According to HSE06 hybrid DFT, Nb3AlN2 (space group P63/mmc) (-3% biaxial strain in the (0001) plane) has a computed E_g of 0.00 eV.
According to r2SCAN meta-GGA, YMn2B6 (space group Immm) has a R at 589 nm of 51.76 %, a RI at 589 nm of 2.982, an Im(ñ) at 589 nm of 2.978, a RI at 193 nm of 2.061 and an Im(ñ) at 193 nm of 1.949.
At the DFT (PBEsol) level, PuGe (space group Pnma) shows an isotropic aggregate V_P of 3.035 km s⁻¹, a S-wave velocity of the polycrystalline material of 1.579 km s⁻¹ and a Debye temperature derived from elastic moduli of 187.5 K.
According to DFT (PBEsol), In2O3 (indium(III) oxide) (space group C2/m) (lattice parameters set to Sc2O3 values) has a hole effective mass m_h* harmonically averaged over directions of 1.123 m₀.
At the HSE06 hybrid DFT level, ScIn5B2N8 (space group P3m1) shows a computed E_g of 1.21 eV.
According to DFT (PBEsol), Co2Mg2Si3 (space group C2/m) has a DOS within ~0.2 eV of E_F of 0.316 states/eV per atom.
At the HSE06 hybrid DFT level, Sr2TeSe (space group P4/mmm) shows a computed E_g of 1.50 eV.
At the r2SCAN meta-GGA level, Ni2Pt2GeSi (space group P4mm) shows a c33 of 367.7 GPa, a c44 of 53.31 GPa, a Poisson's ratio from the Hill-averaged bulk and shear moduli of 0.366, an isotropic aggregate V_P of 4.823 km s⁻¹, a S-wave velocity of the polycrystalline material of 2.219 km s⁻¹ and a Debye temperature derived from elastic moduli of 315.7 K.
According to r2SCAN+D3(BJ), IFCl2 (space group P-1) has an average electron effective mass of 0.82 m₀.
According to DFT (PBEsol), Cu4Ag3Rh (space group P2/m) ((001) biaxial strain, ε = +2.4%) has a DOS within ~0.2 eV of E_F of 0.507 states/eV per atom, an energy relative to the unstrained structure of 12.58 meV per atom and an average in-plane normal stress (+ tensile, − compressive) of 5.627 GPa.
According to r2SCAN meta-GGA, Al2In6N3As5 (space group R3m) has a DOS within ~0.4 eV of E_F of 0.086 states/eV per atom.
At the HLE17 level, GaInLa6 (space group P-6m2) (at p = 3 GPa) shows a DOS within ~0.2 eV of E_F of 1.995 states/eV per atom.
According to HSE06 hybrid DFT, Ni2Pt3 (space group P-1) (NSP calculation) has a DOS within ~0.2 eV of E_F of 0.824 states/eV per atom and an energy with respect to the ferromagnetically initialized state of 821.1 meV per Ni atom.
According to PET-OMat-S (machine-learned potential), YAuPd4 (space group F-43m) has a frequency of the lowest Γ-point optical mode (negative values denote imaginary frequencies) of 20.43 cm⁻¹.
At the AM05 level, LaPdMnGe2 (space group I-4m2) (spins up-up-down) shows a magnetic moment per atom of 0.24 μB per atom.
According to BEEF-vdW, Sn2PtTiS8 (space group P2/m) (remark: doubtful) has an average electron effective mass of 1.04 m₀.
At the WC level, Cu3Cr (space group Pm-3m) (remark: not the ground state) shows a DOS within ~0.2 eV of E_F of 0.616 states/eV per atom, a ⟨v_F⟩ of 4.025 10⁵ m/s, a spin polarisation of the electronic states near the Fermi level of 1.45 % and a largest on-site spin moment of 3.127 μB.
According to PBEsol+DMFT, Cu2Sb-type manganese aluminum germanide ((001) biaxial strain, ε = -0.75%) has a max. long-lived d moment (PM state) of 1.803 μB and a largest instantaneous d-electron local moment of 2.485 μB.
According to DFT-LDA, C22H18O2 (space group P-1) (remark: doubtful) has a hole effective mass m_h* harmonically averaged over directions of 3.977 m₀.
According to DFT (PBEsol), ZnHg3Se4 (space group Amm2) ((100) biaxial strain, ε = +1.5%) has an energy relative to the unstrained structure of 3.012 meV per atom and an average in-plane normal stress (+ tensile, − compressive) of 1.249 GPa.
At the WC+SOC level, a sheet of Nb2S2SeTe shows a DOS within ~0.2 eV of E_F of 0.814 states/eV per atom.
At the SCAN+rVV10 level, TiHfSSe2Te (space group Pm) (under +6.75% shear between [001] and [010]) shows a computed E_g of 0.00 eV.
At the DFT-LDA level, YCu2AlIn (space group I4mm) (at 5 GPa) shows a computed E_g of 0.00 eV.
At the HSE06+BSE level, SO2Cl2 (sulphuryl chloride) (space group Fdd2) shows a lowest direct exciton binding energy of 3.132 eV, a first bright exciton energy E_X of 4.649 eV and a n at 589 nm including e–h interaction of 1.708.